First-principles data

compound & symmetry & system & functional & remark & optical absorption edge taken at α = 1 μm⁻¹ [eV] \\
\hline
O9 Ta2 V4 & P-3c1 & - & r2SCAN+U with independent particles and r2SCAN+U's gap, where absorption reaches 1 per μm & by direct transitions alone, 0.10 eV above the indirect gap & 1.50 \\
Se5 Si1 Te1 W2 & P2 & - & r2SCAN+rVV10 with independent particles and HSE06's gap, where absorption reaches 1 per μm & - & 1.88 \\
Ag2CoFeO4 & R-3m & gap: own, wavelength: 193, thickness: 500 & r2SCAN+U with independent particles and r2SCAN+U's gap, where absorption reaches 1 per μm & by direct transitions alone, 0.25 eV above the indirect gap & 1.92 \\
Cr3 O12 Rh2 & Pbcn & - & r2SCAN+U with independent particles and r2SCAN+U's gap, where absorption reaches 1 per μm & 0.34 eV above the gap & 1.08 \\
Ca1 Se2 Si2 & P-3m1 & - & r2SCAN with independent particles and HSE06's gap, where absorption reaches 1 per μm & - & 1.30 \\
LiCa3Mg5P5S & P3m1 & - & r2SCAN with independent particles and G0W0's gap, where absorption reaches 1 per μm & by direct transitions alone, 0.91 eV above the indirect gap & 3.49 \\
Ga4 Te11 Zn9 & Pm & - & r2SCAN+rVV10 with independent particles and HSE06's gap, where absorption reaches 1 per μm & - & 0.96 \\
Ga1 O1 & P42/m & - & r2SCAN with independent particles and HSE06's gap, where absorption reaches 1 per μm & by direct transitions alone, 0.36 eV above the indirect gap & 3.80 \\
O4 Pb2 Ti1 & P42/mbc & - & r2SCAN with independent particles and HSE06's gap, where absorption reaches 1 per μm & by direct transitions alone, 0.32 eV above the indirect gap & 3.03 \\
Dy9S8F11 & P63/mmc & - & r2SCAN+rVV10 with independent particles and HSE06's gap, where absorption reaches 1 per μm & - & 3.34 \\
ordered W0.5Mo0.5O2 & Cmmm & - & r2SCAN+U with independent particles and r2SCAN+U's gap, where absorption reaches 1 per μm & by direct transitions alone, 1.05 eV above the indirect gap & 1.48 \\
Cd2Nb2O7 & Fd-3m & gap: HSE06, wavelength: 589, thickness: 500 & r2SCAN with independent particles and HSE06's gap, where absorption reaches 1 per μm & by direct transitions alone, 0.51 eV above the indirect gap & 4.12 \\